Computed values

Q: What does r2SCAN+U give for RbLuNiO3 (rubidium lutetium nickel oxide) (Cmcm, orthorhombic)?
A: The electron mass (along a) is 3.2 m_e, the electron mass (along b) is 13 m_e and the electron mass (along c) is 21 m_e.

Task: estimate the r²SCAN result for Ba2Mg6CuZn intermetallic (Fm-3m, cubic).
Answer: magnetisation 0.082 T and spin polarisation at Fermi level -3 %

Task: estimate the r2SCAN+rVV10 shifted to the HSE06 gap result for Rb2EuBr4 (rubidium europium bromide) (Pbam, orthorhombic).
Answer: refractive index at 589 nm (along a) 1.66, refractive index at 589 nm (along b) 1.66 and refractive index at 589 nm (along c) 1.68

Task: estimate the HSE06 result for Ba3YHf2O9 (barium yttrium hafnium oxide) (P-3m1, trigonal).
Answer: computed band gap 0.0 eV

Task: estimate the r²SCAN result for Ta3Fe8In intermetallic (P3m1, trigonal) (remark: metallic, and in good metals electrons carry most of the heat).
Answer: bulk over shear modulus 1.93, longitudinal sound speed 5.14 km/s, transverse sound speed 2.85 km/s, mean sound speed 3.17 km/s, Debye temperature 395 K and minimum lattice thermal conductivity 1.1 W/(m K)

Task: estimate the r2SCAN+rVV10 result for the 121Sb Mössbauer spectrum of LaCu2Sb2O4Se2 (I4/mmm).
Answer: isomer shift against InSb (Sb) -6.14 mm/s, quadrupole coupling (Sb) 7.40 mm/s, field gradient Vzz (Sb) -16.9 ×10²¹ V/m² and field gradient's asymmetry (Sb) 0.00

Q: What does r2SCAN+rVV10 shifted to the HSE06 gap give for C3H6N4O5 (P21/c, monoclinic)?
A: The refractive index at long wavelengths is 1.69, the electronic permittivity is 2.85, the refractive index at 589 nm is 1.72, the birefringence at long wavelengths is 0.089, the birefringence at 589 nm is 0.100 and the Abbe number is 35.

Q: What does r2SCAN+rVV10 give for ZnInBrCl2 (P21/m)?
A: The formation energy is -1.1 eV/atom.

Q: What does r²SCAN give for Ce3Nd5N8 (cerium neodymium nitride) (R-3m, rhombohedral)?
A: The mean Bader basin volume (Ce) is 17.9 Å³, the mean Bader basin volume (Nd) is 17.8 Å³ and the mean Bader basin volume (N) is 15.7 Å³.

Task: estimate the r²SCAN result for Y4ZnIn3 intermetallic (P4/mmm, tetragonal).
Answer: mean Bader charge (Y) 1.42 e, mean Bader charge (Zn) -1.42 e and mean Bader charge (In) -1.42 e

Q: What does r2SCAN+rVV10 give for SbAsS3 (Pnma)?
A: The nearest neighbours (As–S) is 2.26 Å and the nearest neighbours (Sb–S) is 2.51 Å.

Task: estimate the HSE06 result for Fr3CrH6 (francium chromium hydride) (Fm-3m, cubic).
Answer: computed least direct gap 4.11 eV and computed band gap with spin-orbit coupling 4.11 eV

Task: estimate the r²SCAN result for Li4US5 (lithium uranium sulfide) (I4/m, tetragonal).
Answer: electrons per atom (filled shells, U 6d) 3.0, electrons per atom (filled shells, U 5f) 2.8, band centre from the valence band top (filled shells, U 5f) -1.13 eV, electrons per atom (filled shells, S 3p) 4.7 and band centre from the valence band top (filled shells, S 3p) -1.68 eV

Task: estimate the r²SCAN result for Na4BrCl3 (Pm-3m).
Answer: computed band gap 5.7 eV

Task: estimate the r²SCAN result for Ni2RhSe2 (nickel rhodium selenide) (P-1, triclinic).
Answer: resistivity times mean free path along worst axis 23.8 ×10⁻¹⁶ Ω m²

Q: What does r²SCAN give for Ti2O(PO4)2 (P-1)?
A: The distance to the next valence band is 0.12 eV.

Q: What does HSE06 give for ClINbSe2 (P-1, triclinic)?
A: The computed band gap is 1.8 eV.

Q: What does r2SCAN+U+rVV10 shifted to the HSE06 gap give for Tl2VHCl6 (P21/c)?
A: The refractive index at long wavelengths is 1.96, the electronic permittivity is 3.82, the refractive index at 589 nm is 2.04, the birefringence at long wavelengths is 0.196, the birefringence at 589 nm is 0.269 and the onset of direct absorption at 1 per μm is 2.58 eV.

Q: What does r²SCAN give for CaAg3In2 intermetallic (P63/mmc, hexagonal)?
A: The nearest neighbours (Ag–In) is 2.82 Å and the nearest neighbours (Ca–Ag) is 3.14 Å.

Task: estimate the r²SCAN result for CaRhAs (calcium rhodium arsenide) (P-62m, hexagonal).
Answer: electrons per atom (filled shells, Rh 4d) 8.5, band centre from the Fermi level (filled shells, Rh 4d) -2.18 eV, electrons per atom (filled shells, As 4s) 1.7, band centre from the Fermi level (filled shells, As 4s) -11.01 eV, electrons per atom (filled shells, As 4p) 4.2 and band centre from the Fermi level (filled shells, As 4p) -2.98 eV

Task: estimate the r2SCAN+rVV10 result for KInI2 (potassium indium iodide) (P4/mmm, tetragonal).
Answer: formation energy -1.1 eV/atom

Q: What does r2SCAN+rVV10 give for RbSrVSe4 (rubidium strontium vanadium selenide) (P21/m, monoclinic)?
A: The distance to the next valence band is 0.08 eV.

Q: What does r2SCAN+U+rVV10 give for C2FeO6 (P-3, trigonal)?
A: The largest spin moment within a sphere is 3.91 μB.

Task: estimate the r²SCAN result for Fe7CoN2 (iron cobalt nitride) (Fm-3m, cubic).
Answer: plasma frequency 3.17 eV, rms Fermi velocity 2.46 ×10⁵ m/s, resistivity times mean free path 15.2 ×10⁻¹⁶ Ω m² and spin polarisation of current 29 %

Task: estimate the r²SCAN result for BaCaAuSi3 (Fmmm).
Answer: formation energy -0.6 eV/atom

Q: What does r²SCAN give for Ba3Be2O5 (barium beryllium oxide) (P21/c, monoclinic)?
A: The hole mass (at 14° from [101]) is 1.2 m_e, the hole mass (along b) is 3.6 m_e and the hole mass (at 25° from [10−1]) is 4.7 m_e.

Q: What does r²SCAN give for Ca6LaZn2 (C2/m)?
A: The bulk modulus is 23 GPa.

Task: estimate the r²SCAN result for Co3RhIr12 intermetallic (P4/mmm, tetragonal).
Answer: field gradient Vzz (Rh) -1.00 ×10²¹ V/m² and field gradient's asymmetry (Rh) 0.86

Task: estimate the r2SCAN+rVV10 shifted to the HSE06 gap result for C20H20Cl2MnN4O2 (P-1).
Answer: refractive index at long wavelengths 1.79, electronic permittivity 3.22, refractive index at 589 nm 1.84, birefringence at long wavelengths 0.386, birefringence at 589 nm 0.438 and Abbe number 19

Task: estimate the r²SCAN result for Sr3NbO6 (P21/c).
Answer: states at the Fermi level 0.31 per eV per atom

Task: estimate the r²SCAN result for HfAgZn11 intermetallic (C2/m, monoclinic).
Answer: field gradient Vzz (Hf) -1.89 ×10²¹ V/m², field gradient's asymmetry (Hf) 0.01, quadrupole coupling size (Hf) 154 MHz, highest NQR line (Hf) 33.0 MHz, field gradient Vzz (Ag) 3.65 ×10²¹ V/m² and field gradient's asymmetry (Ag) 0.63

Task: estimate the r²SCAN result for LaAcPa2O8 (lanthanum actinium protactinium oxide) (I-4m2, tetragonal).
Answer: mean Bader charge (La) 2.17 e, mean Bader charge (Ac) 2.28 e, mean Bader charge (Pa) 2.97 e and mean Bader charge (O) -1.30 e